1. fcc Cu(111) / W-terminated W5Si3-type W5Si3(110) junction, layers bottom-up, 12:2 surface cells, max. strain 1.8%, close-packed directions parallel: r2SCAN (remark: this method missed its lab check; an idealized interface; a lower structure may exist) interfacial work of adhesion, W5Si3 overlayer on Cu 3.58 J m⁻²
2. Ga1 In1 O4 Zn1 (P2/m), phosphorus atom occupying an oxygen lattice site (P_O), ordered cation arrangement, O site bonded to 3 In and 1 Zn at 2.12 Å on average, net magnetization 1 μB (q = +4), 0 μB (q = +3): HISS (remark: it has rearranged away from the named sites; one charge is never the lowest (negative U); an unsure charge correction; one vibration describes it poorly; such barriers missed their lab check, and real ones can be far lower) Marcus activation energy for electron capture by the defect in charge state +4 0.01 eV, classical hole capture barrier at charge +3 from the configuration coordinate diagram 0.43 eV, Marcus activation energy for hole capture by the defect in charge state +3 0.30 eV
3. substitutional F at the O site in a-InGaZnO with In:Ga:Zn = 1:3:2, at an O site with original bond lengths of 1.86, 1.87 and 2.19 Å (Ga–O) and 2.30 Å (In–O): r2SCAN (remark: a learned potential made the glass; not checked against measurements; one site in one model) energy of reaction of ½F2 with the oxygen vacancy of charge 0 to give a filled site of charge +1 (Fermi level at the bottom of the conduction band, negative if energetically favourable) -4.31 eV, energy of reaction of ½F2 with the oxygen vacancy of charge +2 to give a filled site of charge +1 (Fermi level at the bottom of the conduction band, negative if energetically favourable) -4.34 eV
4. the reaction CH3C(CH)O* → CH3CCH* + O* on N/Ti-terminated TiN(100): rev-vdW-DF2 (remark: not checked against measurements) energy of reaction with all species adsorbed separately 1.05 eV
5. a free-standing (-111) film of 2 cation layers cut from monoclinic (P21/c) Hf0.5Zr0.5O2, Hf and Zr in alternate planes, with 4 H2O taken up on each face per 44 Å² cell: one-shot HSE06 on r2SCAN+rVV10 orbitals and geometries (remark: this method missed its lab check; some molecules are loosely bound and turn easily; sensitive to the arrangement of H; the k-mesh can miss a band edge) IP (bulk VBM, average of both sides) 6.18 eV
6. gas-phase ion-pair process e⁻ + IrO(OH)2 → IrO(OH)⁺ + OH⁻ + e⁻: r2SCAN-D4//ωB97X-D3(BJ) (remark: not checked against measurements) thermodynamic threshold (T = 0 K) 11.29 eV
7. perovskite BaSnO3, (111) film at +2% biaxial strain, space group R-3c, pseudocubic axes a ≤ b ≤ c, single domain at 0 K and fixed strain: LDA (remark: not checked against measurements; functionals give different space groups) static relative permittivity ε_r (lowest principal value) 20.5, intermediate principal component of the diagonalized static dielectric tensor 21.6, largest eigenvalue of the static dielectric tensor 21.7
8. homogeneous gas reaction in which RhCl(CO) oxidatively adds CH3OH to afford RhH(CH3O)Cl(CO): ωB97M-V//ωB97X-D3(BJ) (remark: this method missed its lab check on activation energies) 298 K activation enthalpy for the triplet channel measured from the separated-reactant asymptote 146.4 kJ mol⁻¹
9. AlH* → Al* + H* on Ru(0001): harmonic transition-state theory on optB88-vdW//rev-vdW-DF2 (remark: the same calculation in rev-vdW-DF2 missed its lab check on barriers) base-10 logarithm of the per-site reverse rate constant in s⁻¹ at 300 °C and unit coverages 11.6
10. interstitial Cr inside the layer in free-standing monolayer 2H-MoSe2: HSE06 (remark: the same atoms are lower as another defect; a hybrid suits the metal reservoir poorly; not checked against measurements) formation enthalpy of the neutral defect with respect to bcc Cr 3.83 eV
11. normal spinel MgAl2O4, copper interstitial (Cu_i), chemical potentials referenced to the elemental phases: HSE06 (remark: a lower state may be missing; not checked against measurements) ΔH_f (E_F = E_VBM + E_g/2) 4.48 eV, q minimizing the formation energy E_f(q) at E_F = E_g/2 above the VBM 1 e, formation energy in the +3 charge state with the Fermi level at the valence band maximum -1.75 eV, formation energy in the +2 charge state with the Fermi level at the valence band maximum -1.48 eV, formation energy in the +1 charge state with the Fermi level at the valence band maximum 0.89 eV
12. aqueous-phase scission of the indium–phosphorus bond in In(OH)2(H2O)-PH2 (a molecular model for InP) by HF, no further explicit waters, etchant at 1 mol/L, a path on which the metal first binds the new group: PBE0-D3(BJ)/SMD//B3LYP-D4 (remark: this method missed its lab check; includes the metal's uptake of water; the metal may hold too few waters) Gibbs free energy of association of the separated reactants into the reactant complex at 25 °C -34.4 kJ mol⁻¹, Gibbs energy of the first transition state relative to the separated reactants (2 H transfers, 25 °C) 47.3 kJ/mol, Gibbs energy of the first intermediate relative to the separated reactants (with the bond whole and no new group other than water on the metal, 25 °C) 16.4 kJ/mol, free energy of the second transition state (In–F bond formation and hydrogen transfer) with respect to the isolated reactants at 25 °C 44.2 kJ mol⁻¹, ΔG(IM2) relative to isolated reactants (bond unbroken, new metal-bound group other than H₂O, T = 25 °C) -0.7 kJ mol⁻¹, ΔG(TS3, In–P cleavage) vs. separated reactants at 25 °C 18.9 kJ mol⁻¹
13. substitutional I at the Rh site 2.3 Å below the Al/Rh-terminated RhAl(110) surface: rev-vdW-DF2 (remark: metastable, as a structure with a displaced host atom lies over 1 eV lower) z(I) − z(top atoms of clean surface) -1.62 Å, off-centre displacement of the iodine atom 0.64 Å, nearest I–Rh separation 2.62 Å, nearest I–Al separation 2.78 Å, Bader charge of the iodine atom -0.56 e, Δr_max (host atoms) 0.74 Å
14. dipolar dissociation (DD) channel e⁻ + CF3OH → F⁻ + [CF2OH]⁺ + e⁻ (gas phase), parent molecule: trifluoromethanol: PBE0-D3(BJ)//ωB97X-D3(BJ) (remark: not checked against measurements) thermodynamic threshold (T = 0 K) 9.91 eV
15. the gas-phase ligand exchange Mo(CH2CHCH2)Cp(CO)2 + Si2H6 → MoHCp(CO)2 + CH2CHCH2SiH2SiH3: ωB97M-V//ωB97X-D3(BJ) Eckart κ(T) for the highest transition state at T = 100 °C 1.1, Eckart κ(T) for the highest transition state at T = 200 °C 1, Eckart κ(T) for the highest transition state at T = 300 °C 1, Eckart κ(T) for the highest transition state at T = 400 °C 1
16. interstitial O in amorphous In-Ga-Zn oxide (In:Ga:Zn = 1:2:1), at a site where it rests at charge 0 as a peroxide ion, with O bonded to Zn at 2.04 Å, Zn at 2.04 Å, Zn at 2.05 Å, and O bonded to Ga at 2.01 Å, In at 2.20 Å: r2SCAN (remark: a learned potential made the glass; not checked against measurements, and a related check on crystals missed; a single hole may be bound too weakly; one site in one model) E_c − ε(0/−1) 0.68 eV, ε(0/−1) − E_v 0.89 eV
17. WO3 (P21/c), Ge on W's site: DD-RSH-CAM (remark: this charge state isn't settled) nearest-neighbour Ge–O distance, charge state -3 1.76 Å, germanium displacement from the lattice site in the -3 charge state 0.08 Å
18. formation of neutral [Pt(OH)4(H2O)2] and H⁺ from the [Pt(OH)3(H2O)3]⁺ cation in water: PBE0-D3(BJ)/SMD//B3LYP-D4 with 12 explicit outer waters (remark: the same calculation in ωB97M-V/SMD missed its lab check; the method's mean absolute error on like measurements is 2.2 log units) pK_a at 25 °C 3.7
19. pseudomorphic Ir on a WS2 monolayer: r2SCAN+rVV10 (remark: this method missed its lab check on wetting) film growth energy per atom for ML 1 with unstrained bulk metal as the reference (negative sign = wetting) 3.13 eV, ΔE_f (ML 2) per atom vs. unstrained bulk metal 0.74 eV, ΔE_f (ML 3) per atom vs. unstrained bulk metal 0.71 eV, excess surface energy of the monolayer-covered substrate over the bare substrate, bulk-metal reference 5.76 J m⁻², per-atom atomization energy of the first adsorbed monolayer, to free atoms and the bare substrate 4.45 eV
20. N2 adsorbed on Ni/Si-terminated NiSi(010) (axes b < a < c): rev-vdW-DF2 adsorption-induced change in zero-point energy 0.05 eV, Bader charge on the adsorbate (net) -0.18 e, work function shift on adsorption at 1 adsorbate per 1.16 nm² -0.01 eV, highest-frequency harmonic mode of the adsorbate 2192 1/cm
21. SiGe (F-43m) with Al on 6.25% of the Ge sites (1.5×10²¹ cm⁻³), ordered alloy, periodic array of neutral dopants, at the undoped r2SCAN lattice, no spin-orbit coupling: TASK on r2SCAN geometries (remark: the same calculation in HSE06 missed its lab check) Drude effective mass for an equal density of holes in the rigid bands of the undoped host 0.321 m₀, unscreened Drude plasma frequency of the pure host with equivalent rigid-band hole doping 2.51 eV
22. gaseous IrO2I2, name: diiododioxoiridium: ωB97M-V//ωB97X-D3(BJ) (remark: not checked against measurements) adiabatic ionisation potential (AIP) for forming the rearranged cation 8.71 eV, EA_adiab 4.06 eV
23. gas-phase dissociative electron attachment e⁻ + TiCpMe → TiMe + Cp⁻: r2SCAN-D4//ωB97X-D3(BJ) (remark: not checked against measurements) thermodynamic threshold (T = 0 K) 2.41 eV
24. gas-phase reaction N2O⁻ → NO⁻ + N, parent molecule: nitrous oxide: ωB97M-V//ωB97X-D3(BJ) (remark: not checked against measurements; the ion is at best metastable) ΔE_diss(0 K) 4.71 eV
25. clean W(110) surface, Al atom (in CH3Al; bonded to C, and to 4 W of the surface) of reacted AlMe3 (split into CH3Al (on W) and 2 × CH3 (on W)), surface concentration Γ = 0.88 nm⁻²: PBEsol ΔSCF on r2SCAN+rVV10 geometries (remark: its lab check passed, but had no case like this; its calibration, in a metal, may not carry over; other products may be lower) Al 2p3/2 binding energy (referenced to the Fermi level, calibrated to one measured line) 71.99 eV
26. Ge(100)-(2×1) with one OH and one H on each dimer (OH all on the same side of the row) and adsorbed AlCl3, undissociated, 0.78 molecules/nm²: RPA@PBEsol//r2SCAN+rVV10 (remark: not checked against measurements; counts from the monomer, though the vapour can be largely dimers) adsorption energy E_ads (negative = exothermic) -2.19 eV
27. gas-phase dissociative ionization e⁻ + Zn(OH)(iPr-amd) → Zn(iPr-amd) + OH⁺ + 2 e⁻, iPr-amd: N,N'-diisopropylacetamidinato: B2GP-PLYP-D3(BJ)//ωB97X-D3(BJ) (remark: not checked against measurements) thermodynamic threshold (T = 0 K) 17.21 eV
28. formation of neutral [CaCl(OH)(H2O)5] and H⁺ from the [CaCl(H2O)6]⁺ cation in water: r2SCAN-D4/SMD//B3LYP-D4 with no outer waters and a literature proton hydration energy (remark: the same calculation in ωB97M-V/SMD missed its lab check; the method's mean absolute error on like measurements is 4.0 log units) pK_a at 25 °C 14.5
29. atomic Al adsorbed on Al-terminated Al3Ta(110), surface cell area 1.4 nm²: optB88-vdW//rev-vdW-DF2 (remark: not checked against measurements; lies above a mixture of thinner and denser layers in rev-vdW-DF2) mean formation energy per adsorbate under Al-rich conditions (μ_Al of the bulk solid) at 2.2 nm⁻² 0.18 eV, mean formation energy per adsorbate under Al-rich conditions (μ_Al of the bulk solid) at 4.3 nm⁻² 0.12 eV, mean formation energy per adsorbate under Al-rich conditions (μ_Al of the bulk solid) at 6.5 nm⁻² 0.10 eV, mean formation energy per adsorbate under Al-rich conditions (μ_Al of the bulk solid) at 8.6 nm⁻² 0.06 eV, mean formation energy per adsorbate under Al-rich conditions (μ_Al of the bulk solid) at 10.8 nm⁻² 0.06 eV, mean formation energy per adsorbate under Al-rich conditions (μ_Al of the bulk solid) at 12.9 nm⁻² 0.04 eV
30. amorphous multicomponent oxide with In, Ga and Zn cations in a mole ratio of 2:1:1, In atom (neighbours O at 2.11, 2.14, 2.17, 2.23, 2.24 and 2.33 Å; nearest metal Ga at 3.21 Å; 4.48 Å from the defect) at an O vacancy (charge +1; the missing O was bonded to 3 In and 1 Ga; nearest metals In at 1.9 Å, Ga at 2.2 Å, In at 2.7 Å, In at 3.4 Å and In at 3.6 Å): r2SCAN (remark: a learned potential made the glass; this form is never the stable one in HSE06) s contribution to the local spin moment in the PAW sphere 0.001 electrons, p contribution to the atom's net spin in its projector augmented-wave (PAW) sphere 0.001 electrons, d component of the site-projected spin magnetisation (PAW sphere) 0.001 electrons
31. hydroxylated (0001) slab of hexagonal La2O3 (OH coverage: 10.0 nm⁻²), O atom (in CH3O3S; bonded to S, and to 2 La of the surface; accepting an H bond from O) of the adsorbed product of the step OH* + MeSO3H → O3SMe* + H2O, surface concentration Γ = 0.83 nm⁻²: PBEsol ΔSCF on r2SCAN+rVV10 geometries (remark: its lab check passed, but had no case like this; one of several forms of this termination; the surface is metastable, as it has a lower form; the substrate's O line converged slowly; the product may have lower forms; a little less sure, as it converged slowly) O 1s chemical shift referenced to the substrate's own O 1s line 3.78 eV
32. gas-phase reaction MoF5(SMe) → MoF5 + SMe: CCSD(T)//PBE0-D3(BJ) (remark: not checked against measurements) bond dissociation enthalpy, ΔH_298 133.6 kJ mol⁻¹